Calculated properties

Calculations on MgPtSn (space group P63mc) with r2SCAN yield a hyperbolic window width ΔE of 0.00 eV, a C* of 3, a CIE L* of 75, an a* value of 1, a CIELAB b* of 2 and a lowest plasma energy E_p over electric-field directions of 6.49 eV.
Calculations on ZnAl3 (space group Pm-3m) with r2SCAN yield a hyperbolic window width ΔE of 0.00 eV, a C* of 2, a CIE L* of 94, an a* value of -1, a CIELAB b* of -2 and a lowest plasma energy E_p over electric-field directions of 11.86 eV.
With r2SCAN+rVV10, we obtain for LuTe2 (space group P4/nmm) a hyperbolic window width ΔE of 1.27 eV, a C* of 12, a CIE L* of 59, an a* value of 7, a CIELAB b* of -11 and a lowest plasma energy E_p over electric-field directions of 0.29 eV.
With r2SCAN, we obtain for Ba2Au (space group Pnma) a hyperbolic window width ΔE of 0.00 eV, a C* of 9, a CIE L* of 77, an a* value of 1, a CIELAB b* of 9 and a lowest plasma energy E_p over electric-field directions of 1.72 eV.
Calculations on MgIn2 (space group I4/mmm) with r2SCAN yield a hyperbolic window width ΔE of 0.00 eV, a C* of 0.00, a CIE L* of 96, an a* value of 0.00, a CIELAB b* of 0.00 and a lowest plasma energy E_p over electric-field directions of 8.19 eV.
With r2SCAN, we obtain for Nb2CSb2 (space group R-3m) a hyperbolic window width ΔE of 0.18 eV, a C* of 2, a CIE L* of 78, an a* value of 2, a CIELAB b* of 0.00 and a lowest plasma energy E_p over electric-field directions of 1.59 eV.
With r2SCAN, we obtain for PtAuGa4 (space group P4/mmm) a hyperbolic window width ΔE of 0.00 eV, a C* of 13, a CIE L* of 81, an a* value of 10, a CIELAB b* of 8 and a lowest plasma energy E_p over electric-field directions of 7.49 eV.
Calculations on In4Sn (space group P-3m1) with r2SCAN+rVV10 yield a hyperbolic window width ΔE of 0.00 eV, a C* of 0.00, a CIE L* of 96, an a* value of 0.00, a CIELAB b* of 0.00 and a lowest plasma energy E_p over electric-field directions of 8.93 eV.
Calculations on LiCa2CuBi4 (space group P-4m2) with r2SCAN+rVV10 yield a hyperbolic window width ΔE of 0.00 eV, a C* of 28, a CIE L* of 75, an a* value of 10, a CIELAB b* of 26 and a lowest plasma energy E_p over electric-field directions of 2.85 eV.
With r2SCAN, we obtain for ReRuP (space group Pnma) a hyperbolic window width ΔE of 0.00 eV, a C* of 4, a CIE L* of 82, an a* value of -1, a CIELAB b* of 4 and a total solar absorptance of a smooth, flat surface of 42 %.
With r2SCAN, we obtain for ThTe4 (space group I4/mmm) a hyperbolic window width ΔE of 1.65 eV, a C* of 7, a CIE L* of 75, an a* value of 1, a CIELAB b* of 7 and a lowest plasma energy E_p over electric-field directions of 0.30 eV.
Calculations on Ca2Tl5Sb (space group P4/mmm) with r2SCAN yield a hyperbolic window width ΔE of 0.00 eV, a C* of 1, a CIE L* of 89, an a* value of 0.00, a CIELAB b* of 1 and a lowest plasma energy E_p over electric-field directions of 6.28 eV.
Calculations on Hf3ZrSn2C2 (space group P3m1) with r2SCAN yield a hyperbolic window width ΔE of 0.00 eV, a C* of 2, a CIE L* of 74, an a* value of 1, a CIELAB b* of -2 and a lowest plasma energy E_p over electric-field directions of 3.38 eV.
Calculations on epsilon-titanium monoxide with r2SCAN+rVV10 yield a hyperbolic window width ΔE of 0.00 eV, a C* of 3, a CIE L* of 80, an a* value of -3, a CIELAB b* of 1 and a lowest plasma energy E_p over electric-field directions of 1.92 eV.
With r2SCAN, we obtain for CsRb2Au5Zn2 (space group Amm2) a hyperbolic window width ΔE of 0.00 eV, a C* of 8, a CIE L* of 74, an a* value of -8, a CIELAB b* of 1 and a lowest plasma energy E_p over electric-field directions of 1.68 eV.
With r2SCAN, we obtain for CaPtP (space group P-6m2) a hyperbolic window width ΔE of 0.84 eV, a C* of 12, a CIE L* of 79, an a* value of 0.00, a CIELAB b* of 12 and a lowest plasma energy E_p over electric-field directions of 2.30 eV.
With r2SCAN, we obtain for Pd2Ga3 (space group P-3m1) a hyperbolic window width ΔE of 0.00 eV, a C* of 2, a CIE L* of 80, an a* value of -1, a CIELAB b* of 2 and a lowest plasma energy E_p over electric-field directions of 4.57 eV.
Calculations on CaPb2PdO6 (space group Cmmm) with r2SCAN yield a hyperbolic window width ΔE of 0.00 eV, a C* of 2, a CIE L* of 56, an a* value of -1, a CIELAB b* of 2 and a total solar absorptance of a smooth, flat surface of 77 %.
Calculations on TlPm2I2 (space group R-3m) with r2SCAN yield a hyperbolic window width ΔE of 0.14 eV, a C* of 12, a CIE L* of 58, an a* value of -2, a CIELAB b* of 12 and a lowest plasma energy E_p over electric-field directions of 0.13 eV.
With r2SCAN, we obtain for Li2NiGe (space group F-43m) a hyperbolic window width ΔE of 0.00 eV, a C* of 23, a CIE L* of 81, an a* value of 1, a CIELAB b* of 23 and a lowest plasma energy E_p over electric-field directions of 6.83 eV.
With r2SCAN, we obtain for BiPtS (space group P213) a hyperbolic window width ΔE of 0.00 eV, a C* of 3, a CIE L* of 74, an a* value of 0.00, a CIELAB b* of 3 and a lowest plasma energy E_p over electric-field directions of 2.94 eV.
Calculations on NiPdAs (space group P-62m) with r2SCAN yield a hyperbolic window width ΔE of 0.00 eV, a C* of 2, a CIE L* of 77, an a* value of 1, a CIELAB b* of 2 and a lowest plasma energy E_p over electric-field directions of 3.94 eV.
Calculations on TiSnSb (space group Fddd) with r2SCAN yield a hyperbolic window width ΔE of 0.00 eV, a C* of 2, a CIE L* of 78, an a* value of 0.00, a CIELAB b* of 2 and a lowest plasma energy E_p over electric-field directions of 2.78 eV.
Calculations on Ti3IrC2 (space group P63/mmc) with r2SCAN yield a hyperbolic window width ΔE of 0.00 eV, a C* of 12, a CIE L* of 79, an a* value of -1, a CIELAB b* of 12 and a lowest plasma energy E_p over electric-field directions of 2.71 eV.
With r2SCAN+rVV10, we obtain for LiSrBi2Br (space group P4/nmm) a hyperbolic window width ΔE of 1.61 eV, a C* of 10, a CIE L* of 84, an a* value of 0.00, a CIELAB b* of 10 and a lowest plasma energy E_p over electric-field directions of 0.40 eV.
Calculations on Mg4AuHg (space group Pmc21) with r2SCAN yield a hyperbolic window width ΔE of 0.00 eV, a C* of 1, a CIE L* of 90, an a* value of 0.00, a CIELAB b* of 1 and a lowest plasma energy E_p over electric-field directions of 5.57 eV.
Calculations on Bi3TeS2 (space group P-3m1) with r2SCAN+rVV10 yield a hyperbolic window width ΔE of 0.00 eV, a C* of 9, a CIE L* of 76, an a* value of 1, a CIELAB b* of -9 and a total solar absorptance of a smooth, flat surface of 52 %.
With r2SCAN+rVV10, we obtain for YPtZn (space group Pnma) a hyperbolic window width ΔE of 0.00 eV, a C* of 4, a CIE L* of 76, an a* value of 2, a CIELAB b* of 3 and a lowest plasma energy E_p over electric-field directions of 2.69 eV.
With r2SCAN, we obtain for CaNi2P2 (space group I4/mmm) a hyperbolic window width ΔE of 0.00 eV, a C* of 5, a CIE L* of 70, an a* value of 4, a CIELAB b* of -2 and a lowest plasma energy E_p over electric-field directions of 4.36 eV.
With r2SCAN, we obtain for Hf3SnC2 (space group P63/mmc) a hyperbolic window width ΔE of 0.00 eV, a C* of 3, a CIE L* of 76, an a* value of 2, a CIELAB b* of 3 and a lowest plasma energy E_p over electric-field directions of 3.99 eV.
Calculations on LiInGa (space group Cmcm) with r2SCAN yield a hyperbolic window width ΔE of 0.00 eV, a C* of 2, a CIE L* of 89, an a* value of 2, a CIELAB b* of -1 and a lowest plasma energy E_p over electric-field directions of 6.56 eV.
With r2SCAN, we obtain for BaIr2P2 (space group I4/mmm) a hyperbolic window width ΔE of 0.00 eV, a C* of 5, a CIE L* of 67, an a* value of 1, a CIELAB b* of 5 and a lowest plasma energy E_p over electric-field directions of 4.11 eV.